First-principles data

the aqueous cleavage of the Si-N bond of SiCl(OH)2-NHSiH3 (a cluster model of nitride with leftover Cl) by HF with H3PO4, 3 further explicit waters, etchant at 1 mol/L, its parts already together, associative path by r2SCAN-D4/SMD//B3LYP-D4 (remark: this method missed its lab check) → Gibbs energy of the fourth intermediate relative to the separated reactants (adduct, 25 °C) -17.8 kJ/mol, Gibbs energy of the fifth transition state relative to the separated reactants (Si-N breaks, 25 °C) 2.7 kJ/mol, Gibbs energy of the product complex relative to the separated reactants (25 °C) -46.4 kJ/mol
aqueous-phase rupture of the Si–H bond of SiF3-H by the HF2⁻ anion, with the NH4⁺ cation, 3 additional explicit water molecules, 1 M preassociated etchant, associative pathway by ωB97M-V/SMD//B3LYP-D4 (remark: this method missed its lab check) → Gibbs energy of the fourth intermediate relative to the separated reactants (adduct, 25 °C) -12.6 kJ/mol, Gibbs energy of the fifth transition state relative to the separated reactants (Si-H breaks and H transfer, 25 °C) 3.4 kJ/mol, Gibbs energy of the product complex relative to the separated reactants (25 °C) -127.1 kJ/mol
Si–N bond cleavage in SiF3-NHSiH3 (a silicon nitride cluster model) by HF2⁻ with NH4⁺ in aqueous solution, 3 additional explicit water molecules, 1 M preassociated etchant, associative pathway by PBE0-D3(BJ)/SMD//B3LYP-D4 (remark: this method missed its lab check) → Gibbs energy of the fourth intermediate relative to the separated reactants (adduct, 25 °C) -43.3 kJ/mol, Gibbs energy of the fifth transition state relative to the separated reactants (Si-N breaks, 25 °C) -13.1 kJ/mol
Ge-N bond breaking by aqueous HF etchant on surface-oxidized Ge nitride (surface cluster model GeF3-NHGe(OH)3), 3 additional explicit water molecules, 1 M etchant, associative mechanism by ωB97M-V/C-PCM//B3LYP-D4 (remark: this method missed its lab check) → Gibbs energy of the fourth intermediate relative to the separated reactants (adduct, 25 °C) -47.0 kJ/mol, Gibbs energy of the fifth transition state relative to the separated reactants (Ge-N breaks, 25 °C) -15.5 kJ/mol, Gibbs energy of the product complex relative to the separated reactants (25 °C) -62.1 kJ/mol
reaction in water of the H2PO4⁻ anion with the silicon nitride model compound Si(NH2)F2-N(SiH3)2 to break the Si–N bond, 3 additional explicit water molecules, 1 M etchant, associative mechanism by r2SCAN-D4/SMD//B3LYP-D4 (remark: this method missed its lab check) → Gibbs energy of the fourth intermediate relative to the separated reactants (adduct, 25 °C) -40.6 kJ/mol, Gibbs energy of the fifth transition state relative to the separated reactants (H transfer, 25 °C) -27.5 kJ/mol, Gibbs energy of the fifth intermediate relative to the separated reactants (adduct, 25 °C) -39.9 kJ/mol, Gibbs energy of the sixth transition state relative to the separated reactants (Si-N breaks, 25 °C) -22.1 kJ/mol, Gibbs energy of the product complex relative to the separated reactants (25 °C) -66.6 kJ/mol